DFT-r2SCAN gives In migration by the vacancy mechanism in Mo3Si in Pm-3n (on Mo's site, paired with a vacancy of Mo) a Bader charge on In at the saddle point of 0.28 e, a μ(In) at the transition state of 0 μ_B, a transition-state relaxation volume of 3.6 Å^3, a minimum In-Si distance at the transition state of 2.72 Å and a minimum In-Mo distance at the transition state of 2.78 Å.
DFT-r2SCAN predicts that a Mg–Zn defect pair (Mg_In–Zn_In) in bixbyite In2O3 (In site (6 × O, 2.13–2.23 Å), q = 0) has a net Bader charge of one indium atom located 4.4 Å from the centre of the defect of 1.93 e, a net Bader charge of one oxygen atom located 5.7 Å from the centre of the defect of -1.28 e and a net Bader charge of one oxygen atom located 6.0 Å from the centre of the defect of -1.28 e.
DFT-r2SCAN gives In migration by the interstitial mechanism in V2N in P-31m a Bader charge of In in the lowest-energy configuration of -0.78 e, a m_In, lowest-energy state of 0 μ_B, a defect-induced volume change upon relaxation, lowest-energy state of 24.0 Å^3 and a d_min(In-V) in the lowest-energy configuration of 2.37 Å.